First-principles data

wurtzite gallium nitride, (Hᵢ–In_Ga) defect complex, charge +1, Cs symmetry, local vibrational mode: the highest of 6, mainly a stretch of N-H by DFT-r2SCAN -> Δω_harm (H→D at the defect) -880.6 cm-1, ratio of harmonic wavenumbers before and after replacing the H atom in the defect with deuterium 1.369, isotopic shift in harmonic frequency on replacing ¹⁴N with ¹⁵N at a site 1.03 Å from the defect's H -7.2 cm-1
alpha-quartz SiO2 [P3221], interstitial H, charge -1, C1 symmetry, local vibrational mode: the 2nd highest of 3, a bend or wag of H across its bond to Si by DFT-r2SCAN (remark: may lie within the host's longitudinal optical band) -> harmonic isotopic shift on replacing a nearby ¹⁶O with ¹⁸O -9.5 cm-1
silicon-I, (Nᵢ–As_Si) defect complex, charge 0, Cs symmetry, local vibrational mode: the 2nd highest of 3 by DFT-r2SCAN -> harmonic wavenumber shift Δν for ¹⁵N-for-¹⁴N substitution at the defect's nitrogen atom -11.3 cm-1, Δω_harm (²⁸Si→³⁰Si, one Si at 1.73 Å from defect N) -6.9 cm-1
monoclinic hafnium oxide [P2₁/c], (Sn_Hf–Si_Hf) defect complex, charge -2, C1 symmetry, local vibrational mode: the highest of 3, mainly a stretch of O-Si by DFT-r2SCAN (remark: its lab check passed, but had no case like this; the structure may be metastable in r2SCAN) -> change in harmonic wavenumber when the defect's silicon-28 atom is replaced by silicon-30 -4.7 cm-1, ¹⁶O → ¹⁸O isotope shift of the harmonic frequency for an O atom 1.63 Å from the defect Si atom -37.1 cm-1
beta-silicon nitride [P6₃/m], (Hᵢ–Hᵢ) defect complex, charge 0, C3h symmetry, local vibrational mode: the only one, mainly a stretch of H-H by DFT-r2SCAN -> harmonic isotopic wavenumber shift for H → D substitution at both H sites of the defect -1306.4 cm-1, ratio of harmonic wavenumbers before and after replacing both H atoms in the defect with deuterium 1.414
4H-silicon carbide [P6₃mc], (Hᵢ–C_Si) defect complex, 4H polytype, charge 0, Cs symmetry, local vibrational mode: the highest of 5, mainly a stretch of C-H by DFT-r2SCAN (remark: rough, as the stretch pulls hard on its neighbours) -> Δω_harm (H→D at the defect) -750.5 cm-1, ratio of harmonic wavenumbers before and after replacing the H atom in the defect with deuterium 1.364, isotopic shift Δω in the harmonic approximation (¹³C relative to ¹²C at a site 1.10 Å from the H of the defect) -7.5 cm-1
magnesium oxide [Fm3̄m], (Na_Mg–N_O) defect complex, charge +3, C1 symmetry, local vibrational mode: the 2nd highest of 3, an asymmetric O-N-O stretch by DFT-r2SCAN (remark: its lab check passed, but had no case like this) -> harmonic wavenumber shift Δν for ¹⁵N-for-¹⁴N substitution at the defect's nitrogen atom -14.5 cm-1
alpha-alumina [R3̄c], (Hᵢ–Hᵢ) defect complex, charge 0, Ci symmetry, local vibrational mode: the 3rd highest of 5, a hindered rotation of H2, far from harmonic by DFT-r2SCAN -> harmonic isotopic wavenumber shift for H → D substitution at both H sites of the defect -355.2 cm-1, ratio of harmonic wavenumbers before and after replacing both H atoms in the defect with deuterium 1.396